Simulation summary

* Mn5Si3-type Zr5Si3 (P63/mcm), (0001) surface, ending in Zr3Si3 over 2 Zr and, on the other side, ending in 2 Zr over Zr3Si3: DFT (r2SCAN) mean surface excess energy per unit area 1.88 J/m^2, directionally averaged mean tensile surface stress f 1.8 N/m
* B2 VRu, (111) surface plane, outermost layer Ru, subsurface V and, on the other side, outermost layer V, subsurface Ru: DFT (r2SCAN) mean surface excess energy per unit area 2.79 J/m^2, directionally averaged mean tensile surface stress f 2.0 N/m
* cuprokalininite (copper thiochromite), (100) surface plane, outermost layer Cr2S4, subsurface Cu and, on the other side, outermost layer Cu, subsurface Cr2S4: DFT (r2SCAN) mean surface excess energy per unit area 0.77 J/m^2, directionally averaged mean tensile surface stress f -0.2 N/m
* Ba4Ir2O9 (P-3m1), (0001) surface, ending in BaO3 over Ir and, on the other side, ending in Ba over BaO3: DFT (r2SCAN) mean surface excess energy per unit area 0.79 J/m^2, directionally averaged mean tensile surface stress f 0.9 N/m
* Au2HfAl (Fm-3m), (100) surface plane, outermost layer 2 Au, subsurface HfAl and, on the other side, outermost layer HfAl, subsurface 2 Au: DFT (r2SCAN) mean surface excess energy per unit area 1.70 J/m^2, directionally averaged mean tensile surface stress f 1.9 N/m
* Ta4Fe4Si7 (I4/mmm), (101) surface plane, outermost layer half a plane of Fe, subsurface Ta2Si2 and, on the other side, outermost layer half a plane of Fe, subsurface TaSi3: DFT (r2SCAN) mean surface excess energy per unit area 2.40 J/m^2, directionally averaged mean tensile surface stress f 2.1 N/m
* SRO (R-3c), (0001) surface plane, outermost layer SrO3, subsurface Ru and, on the other side, outermost layer Ru, subsurface SrO3: DFT (r2SCAN) mean surface excess energy per unit area 1.54 J/m^2, directionally averaged mean tensile surface stress f -1.4 N/m
* In3AsS3 (Cm), (20-1) surface plane, outermost layer S, subsurface In and, on the other side, outermost layer In, subsurface As: r2SCAN+rVV10 mean surface excess energy per unit area 0.61 J/m^2, directionally averaged mean tensile surface stress f 0.5 N/m